Computed values

pristine Si(100) in the p(2×2) buckled-dimer reconstruction after an uptake of 8.5 Cl atoms nm⁻², recoil ejection of SiCl3 from the surface, T = 0 K, supercell area 1.18 nm², outward normal recoil of the whole SiCl<sub>3</sub> species, with its Si atom 1.35 Å deeper than the topmost atom and 1 Si–Si bond to the surface by HSE06 on r²SCAN geometries (remark: the same calculation in r2SCAN missed its lab check on differences between elements' cohesive energies) → unrelaxed removal energy of neutral SiCl<sub>3</sub> (all atoms fixed) 2.52 eV
W(110), with half a layer of O in threefold hollows (2×1), recoil ejection of O from the surface, O knocked outward at 0° to the surface normal, no atom higher, 3 O-W bonds to the substrate, 1.13 nm² supercell at 0 K by RPBE on r²SCAN geometries (remark: the same calculation in r2SCAN missed its lab check on differences between elements' cohesive energies) → unrelaxed removal energy of neutral O (all atoms fixed) 6.83 eV
MoSe<sub>2</sub> monolayer, recoil ejection of Se from the surface, Se knocked outward at 0° to the surface normal, no atom higher, 3 Se-Mo bonds to the substrate, 1.51 nm² supercell at 0 K by HSE06 on r²SCAN geometries (remark: not checked against measurements) → unrelaxed removal energy of neutral Se (all atoms fixed) 5.69 eV
H/Ru(0001) at a coverage of 1.3 atoms/nm², recoil ejection of H from the surface, H knocked outward at 0° to the surface normal, no atom higher, 3 H-Ru bonds to the substrate, 0.76 nm² supercell at 0 K by PBEsol on r²SCAN geometries (remark: the same calculation in r2SCAN missed its lab check on differences between elements' cohesive energies) → unrelaxed removal energy of neutral H (all atoms fixed) 3.13 eV
rearranged configuration of F- and NH-bearing amorphous Si<sub>3</sub>N<sub>4</sub>, recoil ejection of SiF from the surface, recoil group: whole SiF, direction: outward normal, Si-N bonds to surface: 3, depth of group's Si below highest atom: 1.49 Å, cell: 1.16 nm², temperature: 0 K by PBEsol on r²SCAN geometries (remark: not checked against measurements; a learned potential made the glass) → unrelaxed removal energy of neutral SiF (all atoms fixed) 12.46 eV
Cl-terminated Si<sub>0.5</sub>Ge<sub>0.5</sub>(100)-(2×1) (one Cl per dimer atom), recoil ejection of SiCl from the surface, recoil group: whole SiCl, direction: outward normal, Si-Ge bonds to surface: 3, depth of group's Si below highest atom: 2.03 Å, cell: 1.22 nm², temperature: 0 K by r²SCAN+rVV10 on r²SCAN geometries (remark: not checked against measurements) → unrelaxed removal energy of neutral SiCl (all atoms fixed) 5.88 eV
initially bare TiN(100), then modified (N replaced by 2 O: 2.8 per nm²), recoil ejection of TiO from the surface, kick along the outward normal to the group TiO as a whole, which has 3 Ti-N and 2 Ti-O bonds to the surface and whose Ti lies 1.64 Å below the highest atom, 0.71 nm² cell at 0 K by RPBE on r²SCAN geometries (remark: not checked against measurements) → unrelaxed removal energy of neutral TiO (all atoms fixed) 5.91 eV
fluorinated monoclinic HfO2(001), with 7.6 bridging F per nm², recoil ejection of O from the surface, kick along the outward normal to the O atom, which has 2 O-Hf bonds to the surface and lies 0.21 Å below the highest atom, 1.06 nm² cell at 0 K by PBEsol on r²SCAN geometries (remark: not checked against measurements) → unrelaxed removal energy of neutral O (all atoms fixed) 10.14 eV
MoS<sub>2</sub> monolayer, recoil ejection of S from the surface, S knocked outward at 0° to the surface normal, no atom higher, 3 S-Mo bonds to the substrate, 1.40 nm² supercell at 0 K by PBEsol on r²SCAN geometries (remark: not checked against measurements) → unrelaxed removal energy of neutral S (all atoms fixed) 6.65 eV
bare anatase TiO2(101), recoil ejection of O from the surface, O recoil perpendicular to and away from the surface, site 0.64 Å below the outermost atom, 3 O–Ti surface bonds, cell area 1.16 nm², 0 K by RPBE on r²SCAN geometries (remark: not checked against measurements) → unrelaxed removal energy of neutral O (all atoms fixed) 8.13 eV
α-cristobalite SiO2(101) with 4.9 single silanols per nm², then modified (added HCl: 3.7 per nm²), recoil ejection of HCl from the surface, kick along the outward normal to the group HCl as a whole, which has no covalent bonds to the surface and whose Cl is outermost, 1.63 nm² cell at 0 K by PBEsol on r²SCAN geometries (remark: not checked against measurements) → unrelaxed removal energy of neutral HCl (all atoms fixed) 0.86 eV
Br/Cu(111) at a coverage of 6.1 atoms/nm², recoil ejection of Br from the surface, Br knocked outward at 0° to the surface normal, no atom higher, 3 Br-Cu bonds to the substrate, 0.66 nm² supercell at 0 K by r2SCAN (remark: this method missed its lab check on differences between elements' cohesive energies) → unrelaxed removal energy of neutral Br (all atoms fixed) 3.25 eV
H/Mo(110) at a coverage of 3.6 atoms/nm², recoil ejection of Mo from the surface, kick along the outward normal to the Mo atom, which has 10 Mo-Mo and 1 Mo-H bonds to the surface and lies 1.07 Å below the highest atom, 0.84 nm² cell at 0 K by r2SCAN (remark: this method missed its lab check on differences between elements' cohesive energies) → unrelaxed removal energy of neutral Mo (all atoms fixed) 7.50 eV